DFT results

## amorphous oxide with a metal composition of In:Ga:Zn = 3:1:1, O atom (neighbours Ga at 1.89 Å (which has 4 O), Zn at 1.97 Å (3 O), Zn at 2.09 Å (5 O), In at 2.16 Å (5 O); 2.58 Å from the defect) at an O vacancy (charge +2; the missing O was bonded to 2 In and 2 Zn; nearest metals In at 2.2 Å, In at 2.3 Å, Zn at 2.4 Å, Zn at 2.8 Å and Zn at 3.0 Å), broadening width 1 eV, energies corrected to reproduce the experimental peak in ZnO
r²SCAN with half a core hole results
remark: such values missed their lab check; a learned potential made the glass
O K-edge absorption onset at a cross section of 0.25 Mb: 532.57 eV
E_centroid (O K-edge XAS, 528–548 eV): 538.81 eV
O K-edge XAS peak position (1st of 2 peaks): 535.1 eV
energy of the 2nd of 2 maxima in the oxygen K-edge X-ray absorption spectrum: 538.2 eV

## hydroxylated wurtzite ZnO(0001) surface with 5.6 OH per nm² in bridge sites, surface Zn atom (bonded to 3 O, and to C of the adsorbate; 1.1 Å below the adsorbate-free surface's top heavy atom) beside reacted GaMe3 (split into C2H6Ga (on O) and CH3 (on Zn)), surface coverage 0.92 nm⁻²
r²SCAN on r²SCAN+rVV10 geometries results
remark: the slab has an unscreened polarization field; other products may be lower
ground-state partial charge on Zn from Bader analysis: 1.11 e
Bader atomic charge q(Zn) in the core-hole final state, hole charge counted: 1.69 e

## tetragonal (P42/nmc) Hf0.5Zr0.5O2 with C on 6.25% of the cation sites, stress-free, one quasi-random Hf15Zr15C2O64 cell
r²SCAN+rVV10 results
remark: the tetragonal cell is distorted, and is tetragonal only on average
mean atomic charge of C from Bader analysis: 2.35 e
mean atomic charge of Hf from Bader analysis: 2.73 e
mean atomic charge of Zr from Bader analysis: 2.69 e
mean atomic charge of O from Bader analysis: -1.34 e

## homogeneous gas reaction in which WF₆ and SiH₂Cl₂ swap ligands to yield WHF₅ and SiHCl₂F
PBE0-D3(BJ)//ωB97X-D3(BJ) results
remark: not checked against measurements
heat of reaction ΔH at 298 K: 31.5 kJ mol⁻¹

## glassy Ga₂O₃, O atom (bonded to 3 Ga; 2.88 Å from the defect) at interstitial H (charge -1; as H on metal; nearest metals Ga at 1.6 Å, Ga at 1.9 Å, Ga at 2.8 Å, Ga at 2.9 Å and Ga at 2.9 Å)
HSE06 on r²SCAN geometries results
remark: such values missed their lab check; a learned potential made the glass; usually not the lowest form at this charge
¹⁷O quadrupole coupling C_Q (eQV_zz/h): 6.01 MHz

## gaseous SnF4(C2H4), name: (ethylene)tetrafluorotin
ωB97X-D3(BJ) results
largest angle subtended at Sn by two F atoms: 118 deg

## Yb-doped wurtzite GaN with Yb on 25% of cation sites, stress-free, Ga₃₆Yb₁₂N₄₈ SQS supercell, one configuration
r²SCAN+rVV10 results
mean atomic charge of Ga from Bader analysis: 1.64 e
mean atomic charge of Yb from Bader analysis: 1.93 e
mean atomic charge of N from Bader analysis: -1.71 e

## Ru deposition reaction Ru(CH₂CHCHCH₂)(CO)₃ (g) + 4/3 HCHO (g) → Ru (s) + 2 C₂H₂ (g) + 13/3 CO (g) + 7/3 H₂ (g)
r²SCAN+rVV10//rev-vdW-DF2 results
remark: this method missed its lab check, putting depositions too far uphill
E_elec(products) − E_elec(reactants): 8.11 eV
thermodynamic driving force as ΔG of reaction at 200 °C, each gas at 1 bar: 3.06 eV
thermodynamic driving force as ΔG of reaction at 300 °C, each gas at 1 bar: 2.17 eV
thermodynamic driving force as ΔG of reaction at 400 °C, each gas at 1 bar: 1.27 eV

## amorphous oxide with a metal composition of In:Ga:Zn = 1:1:4, O atom (bonded to 1 Ga and 2 Zn; 3.73 Å from the defect) at an O vacancy (charge 0; the missing O was bonded to 1 In, 1 Ga and 1 Zn; nearest metals Ga at 1.4 Å, Zn at 1.5 Å, In at 2.8 Å, Ga at 3.3 Å and Zn at 3.5 Å)
DFT (r2SCAN) results
remark: such values missed their lab check; a learned potential made the glass
¹⁷O quadrupole coupling C_Q (eQV_zz/h): 4.38 MHz
asymmetry parameter of the nuclear quadrupole interaction: 0.50

## layer of atomically adsorbed C on the (010) facet of ScSi terminated by scandium and silicon (indexed with c < a < b), 1.16 nm² surface supercell
r²SCAN+rVV10//rev-vdW-DF2 results
remark: not checked against measurements; lies above a mixture of thinner and denser layers in rev-vdW-DF2
average formation energy per adsorbate with respect to CH₄ and H₂ gases, 3.4 adsorbates/nm²: 2.34 eV
average formation energy per adsorbate with respect to CH₄ and H₂ gases, 5.2 adsorbates/nm²: 2.33 eV

## wurtzite Al0.67Sc0.33N with Y on 8.33% of the cation sites, (0001) film at 0% biaxial strain, one quasi-random Al28Sc16Y4N48 cell, single domain
r²SCAN+rVV10 results
remark: this method missed its lab check
out-of-plane d33,f of a substrate-clamped film: 13.34 pm/V

## zinc-blende AlAs [F-43m], interstitial Si
r²SCAN with HSE06 band edges results
remark: a lower state may be missing; a charge may not be stable; an unsure finite-size correction; the guest may have taken a host atom's site
transition level ε(4+/2+) measured from the VBM: 0.11 eV
transition level ε(4+/2+) measured down from the CBM: 1.97 eV